First-principles data

| formula | symmetry | method | result |
|---|---|---|---|
| Zn3SeS2 | No. 9 | GW (G0W0@r2SCAN) | theoretical band gap 3.31 eV |
| Zr6CrSb2 | No. 189 | r2SCAN meta-GGA | theoretical band gap 0.00 eV |
| Ba5OS4 | No. 79 | r2SCAN+rVV10 | elastic constant C11 94.0 GPa; elastic constant C12 27.8 GPa; elastic constant C13 18.4 GPa; elastic constant C33 91.8 GPa; elastic constant C44 18.6 GPa; elastic constant C66 28.4 GPa |
| Cs2ZnTiS4 | No. 70 | r2SCAN+rVV10 shifted to the HSE06 gap | direct optical absorption onset E_onset at 1 μm⁻¹ 3.76 eV; theoretical absorption threshold measured from the band-gap energy 0.26 eV; direct optical absorption onset E_onset at 10 μm⁻¹ 3.95 eV; α_dir(589 nm) 0.00 per μm; theoretical maximum power conversion efficiency of a 0.5 μm thick solar cell from direct absorption 0.6 % |
| Na3UV2S6 | No. 12 | r2SCAN meta-GGA | μ0M 0.34 T |
| Cu3Ni3Te8 | R-3m | r2SCAN meta-GGA | cell volume per atom 22.9 Å³ per atom |
| Zr6Co2Au | No. 71 | r2SCAN meta-GGA | E_form -0.24 eV per atom |
| SrScNi10 | No. 47 | r2SCAN + spin-orbit coupling | MAE/V 0.51 MJ/m³; magnetic anisotropy energy (MAE) 0.051 meV per magnetic atom; magnetic anisotropy field HK 4.1 T; hardness parameter κ 2.58; upper limit of the energy product 19 kJ/m³; spin magnetization 0.31 T |
| CoPd | No. 166 | r2SCAN meta-GGA | plasma frequency 6.89 eV; rms band velocity at the Fermi level 4.65 ×10⁵ m/s; electrical resistivity times electron MFP 6.14 ×10⁻¹⁶ Ω m²; lowest Drude plasma frequency 6.50 eV; ωp,max 7.08 eV; resistivity–mean free path product along the best axis 5.71 ×10⁻¹⁶ Ω m² |
| Zr6Ru5Cu | No. 71 | r2SCAN meta-GGA | average QTAIM charge of Zr 1.51 e; average QTAIM charge of Ru -1.64 e; average QTAIM charge of Cu -0.88 e |
| Rb2TiCl2F4 | No. 12 | HSE06 hybrid DFT | theoretical band gap 4.91 eV |
| BaP2 | No. 7 | r2SCAN+rVV10 | ΔE(VB1–VB2) 0.04 eV |
| NiRhSn4 | No. 140 | r2SCAN meta-GGA | nearest-neighbour Rh–Sn distance 2.77 angstrom; nearest-neighbour Ni–Sn distance 2.82 angstrom |
| BaCoF4 | No. 9 | r2SCAN+U | effective hole mass along a direction tilted 12° from the normal to the b–c plane 25 m_e |
| CuScSnS3 | No. 11 | r2SCAN meta-GGA | per-atom electron population of the occupied Cu(3d) states 9.7; centroid of the occupied Cu 3d PDOS (E_VBM = 0) -2.33 eV; per-atom electron population of the occupied Sc(3d) states 1.7; per-atom electron population of the occupied Sn(5s) states 1.9; centroid of the occupied Sn 5s PDOS (E_VBM = 0) -5.91 eV; per-atom electron population of the occupied Sn(5p) states 1.5 |
| BaFe2GeN2 | No. 11 | r2SCAN meta-GGA | partial DOS of Ba 5d states at EF per eV and Ba atom 0.10; partial DOS of Fe 3d states at EF per eV and Fe atom 0.39; partial DOS of Ge 4s states at EF per eV and Ge atom 0.028; partial DOS of Ge 4p states at EF per eV and Ge atom 0.23; partial DOS of N 2p states at EF per eV and N atom 0.13 |
| VFeRhZn | F-43m | r2SCAN meta-GGA | per-atom electron population of the occupied V(3d) states 3.9; DOS-weighted average of E − EF over occupied V 3d states -2.08 eV; per-atom electron population of the occupied Fe(3d) states 6.9; DOS-weighted average of E − EF over occupied Fe 3d states -2.16 eV; per-atom electron population of the occupied Rh(4d) states 8.4; DOS-weighted average of E − EF over occupied Rh 4d states -3.20 eV |
| Ca2PaRh2 | No. 15 | r2SCAN meta-GGA | avg. Im ε_inter for λ from 800 to 2500 nm 26 |
| Sc3Rh2Ge3 | Cmcm | r2SCAN meta-GGA | nearest-neighbour Rh–Ge distance 2.42 angstrom; nearest-neighbour Sc–Ge distance 2.78 angstrom |
| Cs2TeS4 | No. 12 | r2SCAN+rVV10 | principal component of the electric field gradient at the cesium site -5.46 ×10²¹ V/m²; cesium electric field gradient (EFG) asymmetry parameter 0.06; Cs quadrupolar coupling constant CQ (absolute value) 0.453 MHz; highest Cs NQR frequency 0.097 MHz; principal component of the electric field gradient at the tellurium site -107 ×10²¹ V/m²; tellurium electric field gradient (EFG) asymmetry parameter 0.06 |
| V12Ge3Si | No. 47 | r2SCAN meta-GGA | cell volume per atom 13.2 Å³ per atom |
| Pd5InS | P4/mmm | r2SCAN meta-GGA | bare Drude plasma energy 3.20 eV; minimum unscreened plasma energy over polarizations 3.09 eV; Q_LSP (−ε′/ε″) at 633 nm 0.32; solar absorptance at zero transmittance 40 %; VLT (10 nm film) 24 %; width of the hyperbolic region 0.00 eV |
| SrCa3Pd4 | No. 123 | r2SCAN meta-GGA | bulk elastic modulus 57 GPa |
| La2CuSi | No. 38 | r2SCAN meta-GGA | (ρλ)_max (worst transport axis) 34.5 ×10⁻¹⁶ Ω m²; degree of spin polarization of the current 29 % |